| formula | symmetry | case | functional | result | experiment |
|---|---|---|---|---|---|
| K2CN2 | C2/m | - | r2SCAN+rVV10 | net magnetic moment μ 0.00 μB/atom | - |
| intermetallic IrSn2 | Fm-3m | - | r2SCAN | relative total energy ΔE of the rutile structure 78 meV atom⁻¹ | - |
| Dy3GaS6 (dysprosium gallium sulfide) | Cmc21 | - | r2SCAN+rVV10 | theoretical density 5.55 g/cm3; formation energy with respect to competing phases -5 meV atom⁻¹ | density = 5.58 g/cm³ (orthorhombic, X-ray density) |
| Ca2FeN2 | C2/m | - | r2SCAN | shear modulus of elasticity 45 GPa; modulus of elasticity 114 GPa | - |
| intermetallic Pd7Zn | Fm-3m | - | revTPSS | net magnetic moment μ 0.00 μB/atom | - |
| C14 TiZn2 | P63/mmc | no spin | r2SCAN | theoretical density 6.75 g/cm3; E_coh 2.76 eV/atom; density of states at the Fermi energy 1.249 per eV per atom | - |
| diamond cubic Si | Fd-3m | - | diffusion Monte Carlo on cohesion (with LDA's fixed nodes) | cohesive energy E_coh from diffusion quantum Monte Carlo 4.64 eV/atom | cohesive energy = 108 kcal/mol, or 4.68 eV per atom (298 K) |
| ZnGeO3 ilmenite | - | - | r2SCAN | theoretical density 6.26 g/cm3; formation energy with respect to competing phases 16 meV atom⁻¹; E_coh 4.53 eV/atom | - |
| Ir2Si3 (iridium silicide) | R-3c | (11-23)-oriented surface | r2SCAN | surface energy 1.21 J/m^2 | - |
| LaAsP4 | P21/m | start: HSE06 | G0W0 from HSE06 with spin-orbit coupling | computed bandgap energy 0.78 eV | - |
| cubic TiC | - | - | r2SCAN | incompressibility 264 GPa | bulk modulus = 242 GPa (NaCl structure, from elastic constants) |
| intermetallic Au2TiAl | Pmmn | - | r2SCAN | mean atomic volume 16.5 Å³ per atom | - |
| Ba2Sr2Bi2O | I4/mmm | - | r2SCAN+rVV10 | incompressibility 40 GPa | - |
| intermetallic MnOs(101) slab | Pmma | - | r2SCAN | surface energy 2.76 J/m^2 | - |
| Ba2Ru2O7 (barium ruthenium oxide) | Ima2 | - | PBEsol+DMFT at 600 K | magnetic-ion share of the DOS at whichever edge of that gap has the smaller share 0.00 % | - |
| AlSiCN | P3m1 | no spin | r2SCAN | mean atomic volume 10.6 Å³ per atom | - |
| MnP2O7 | P63/m | - | PBEsol+DMFT at 600 K, paramagnetic | largest DMFT instantaneous on-site magnetic moment (z component) 3.15 μB; DMFT long-time local moment along one axis in the paramagnetic state, maximum over sites 2.97 μB | - |
| ordered Sc0.125Al0.875N | Cm | - | r2SCAN | theoretical density 3.30 g/cm3; formation energy with respect to competing phases 84 meV atom⁻¹; E_coh 5.83 eV/atom | - |
| intermetallic YMoFe11(101) slab | Imm2 | - | r2SCAN | surface energy 2.22 J/m^2 | - |
| Y3CuO | Cmcm | no spin | r2SCAN | heat of formation -1.35 eV/atom | - |
| LiBC | P63/mmc | - | r2SCAN | mean atomic volume 7.6 Å³ per atom | - |
| BaCrF5 (barium chromium fluoride) | P212121 | - | r2SCAN+U | net magnetic moment μ 0.00 μB/atom | - |
| Cu2InAlSe3S | P1 | (100) surface | r2SCAN | surface energy 0.44 J/m^2 | - |
| RbCu4Se3 (rubidium copper selenide) | P4/mmm | - | derived from ABINIT (r2SCAN) and from the RPA on formation and cohesion (on r2SCAN's orbitals) | shift in formation energy E_f on going from DFT to RPA -0.04 eV/atom | - |